With r2SCAN, we obtain for A15 Ta3Au a bulk modulus B of 214 GPa.